crystal & system & functional & remark & isotropic ¹¹⁵In hyperfine coupling [MHz] & principal ¹¹⁵In hyperfine value (smallest in size) [MHz] & principal ¹¹⁵In hyperfine value (middle in size) [MHz] & principal ¹¹⁵In hyperfine value (largest in size) [MHz] \\
\hline
amorphous InGaZnO4 (cooled at 270 K/ps) & In atom (neighbours O at 2.14, 2.14, 2.15, 2.18 and 2.24 Å; nearest metal Zn at 3.08 Å; 2.29 Å from the defect) at an O vacancy (charge +1; the missing O was bonded to 2 In, 1 Ga and 1 Zn; nearest metals Ga at 1.9 Å, Zn at 2.0 Å, In at 2.2 Å, In at 2.3 Å and In at 3.7 Å) & DFT-r2SCAN & not checked against measurements; a learned potential made the glass; it may ionize in a larger cell; this method's Ga and In couplings were 30 to 70% too small in two measured radicals; the isotropic part lacks core polarization; this form is never the stable one in HSE06 & 790 & 779 & 781 & 811 \\
amorphous In-Ga-Zn-O (In:Ga:Zn = 1:2:1) & In atom (neighbours O at 2.13, 2.13, 2.14, 2.16, 2.22 and 2.44 Å; nearest metal Zn at 3.02 Å; 3.61 Å from the defect) at an O vacancy (charge +1; the missing O was bonded to 3 Ga; nearest metals Ga at 1.8 Å, Ga at 1.9 Å, Ga at 2.1 Å, Zn at 2.7 Å and Ga at 3.6 Å) & DFT-r2SCAN & not checked against measurements; a learned potential made the glass; this method's Ga and In couplings were 30 to 70% too small in two measured radicals; the isotropic part lacks core polarization; this form is never the stable one in HSE06 & 48.3 & 45.7 & 46.2 & 53.0 \\
amorphous In-Ga-Zn oxide (In:Ga:Zn = 2:1:3) & In atom (neighbours O at 2.07, 2.10, 2.15 and 2.25 Å; nearest metal Zn at 2.95 Å; 1.9 Å from the defect) with the most spin in its sphere at an O vacancy (charge +1; the missing O was bonded to 2 In, 1 Ga and 1 Zn; nearest metals In at 1.9 Å, Zn at 2.2 Å, Ga at 2.3 Å, In at 2.8 Å and Zn at 3.7 Å) & DFT-r2SCAN & not checked against measurements; a learned potential made the glass; this method's Ga and In couplings were 30 to 70% too small in two measured radicals; the isotropic part lacks core polarization; this form is never the stable one in HSE06 & 2580 & 2497 & 2500 & 2744 \\
amorphous In-Ga-Zn-O (In:Ga:Zn = 2:3:1) & In atom (neighbours O at 2.11, 2.12, 2.14, 2.21, 2.31 and 2.40 Å; nearest metal Ga at 2.94 Å; 2.97 Å from the defect) at interstitial H (charge 0; as H on metal; nearest metals Zn at 1.9 Å, Zn at 1.9 Å, In at 2.8 Å, In at 3.0 Å and Ga at 3.2 Å) & HSE06 on r2SCAN geometries & a learned potential made the glass; this method's Ga and In couplings were 30 to 70% too small in two measured radicals; the isotropic part lacks core polarization; this form is never the stable one in HSE06 & -31.2 & -30.2 & -31.3 & -32.1 \\
amorphous In-Ga-Zn-O (In:Ga:Zn = 1:4:1) & In atom (neighbours O at 2.05, 2.11, 2.15, 2.19 and 2.20 Å; nearest metal Ga at 2.81 Å; 2.18 Å from the defect) at an O vacancy (charge +1; the missing O was bonded to 1 In and 2 Ga; nearest metals Ga at 1.7 Å, In at 2.2 Å, Ga at 2.7 Å, In at 3.4 Å and Ga at 3.4 Å) & LAK on r2SCAN geometries & not checked against measurements; a learned potential made the glass; the isotropic part lacks core polarization; this form is never the stable one in HSE06 & 545 & 518 & 523 & 595 \\
amorphous In-Ga-Zn-O (In:Ga:Zn = 1:3:2) & In atom (neighbours O at 2.07, 2.12, 2.14, 2.19 and 2.33 Å; nearest metal Ga at 3.00 Å; 2.27 Å from the defect) at an O vacancy (charge +1; the missing O was bonded to 2 In and 2 Zn; nearest metals In at 1.9 Å, In at 2.3 Å, Zn at 2.3 Å, Zn at 2.4 Å and Zn at 3.4 Å) & LAK on r2SCAN geometries & not checked against measurements; a learned potential made the glass; the isotropic part lacks core polarization; this form is never the stable one in HSE06 & 204 & 203 & 204 & 206 \\
In-Ga-O in the amorphous phase (In:Ga at. ratio 1:5) & In atom (neighbours O at 2.10, 2.14, 2.16, 2.16, 2.17 and 2.34 Å; nearest metal Ga at 2.95 Å; 4.62 Å from the defect) at an O vacancy (charge +1; the missing O was bonded to 3 Ga; nearest metals Ga at 1.5 Å, Ga at 2.4 Å, Ga at 2.7 Å, Ga at 2.8 Å and Ga at 3.1 Å) & HSE06 on r2SCAN geometries & not checked against measurements; a learned potential made the glass; it may ionize in a larger cell; this method's Ga and In couplings were 30 to 70% too small in two measured radicals; the isotropic part lacks core polarization; this form is never the stable one in HSE06 & 317 & 312 & 312 & 327 \\
amorphous In-Ga-Zn-O (In:Ga:Zn = 1:1:2) & In atom (neighbours O at 2.04, 2.09, 2.12, 2.14 and 2.31 Å; nearest metal Zn at 2.92 Å; 4.61 Å from the defect) at an O vacancy (charge +1; the missing O was bonded to 2 Ga and 1 Zn; nearest metals Ga at 1.7 Å, Ga at 2.2 Å, Ga at 3.1 Å, Zn at 3.3 Å and Zn at 3.4 Å) & LAK on r2SCAN geometries & not checked against measurements; a learned potential made the glass; the isotropic part lacks core polarization; this form is never the stable one in HSE06 & 158 & 154 & 155 & 164 \\
amorphous In-Ga-Zn-O (In:Ga:Zn = 2:1:1) & In atom (neighbours O at 2.07, 2.07, 2.07 and 2.12 Å; nearest metal Ga at 3.06 Å; 2.43 Å from the defect) at an O vacancy (charge +1; the missing O was bonded to 3 In and 1 Zn; nearest metals Zn at 1.9 Å, In at 2.0 Å, In at 2.4 Å, In at 2.7 Å and Zn at 3.5 Å) & HSE06 on r2SCAN geometries & not checked against measurements; a learned potential made the glass; this method's Ga and In couplings were 30 to 70% too small in two measured radicals; the isotropic part lacks core polarization; this form is never the stable one in HSE06 & 110 & 92.0 & 94.0 & 142 \\
amorphous In-Ga-Zn oxide (In:Ga:Zn = 4:2:3) & In atom (neighbours O at 2.02, 2.06, 2.14, 2.15 and 2.25 Å; nearest metal In at 3.26 Å; 4.81 Å from the defect) at an O vacancy holding one H (charge 0; as H on metal; the missing O was bonded to 1 In, 1 Ga and 2 Zn; nearest metals In at 1.7 Å, In at 2.2 Å, In at 2.3 Å, Zn at 2.9 Å and Ga at 3.4 Å) & HSE06 on r2SCAN geometries & not checked against measurements; a learned potential made the glass; this method's Ga and In couplings were 30 to 70% too small in two measured radicals; the isotropic part lacks core polarization; this form is never the stable one in HSE06 & 72.5 & 70.2 & 70.5 & 76.7 \\
In-Ga-O in the amorphous phase (In:Ga at. ratio 2:1) & In atom (neighbours O at 2.02, 2.09 and 2.16 Å; nearest metal In at 3.21 Å; 1.88 Å from the defect) with the most spin in its sphere at an O vacancy (charge +1; the missing O was bonded to 3 In; nearest metals In at 1.9 Å, In at 2.1 Å, In at 2.3 Å, In at 3.4 Å and In at 3.4 Å) & LAK on r2SCAN geometries & not checked against measurements; a learned potential made the glass; the isotropic part lacks core polarization; this form is never the stable one in HSE06 & 2948 & 2859 & 2865 & 3120 \\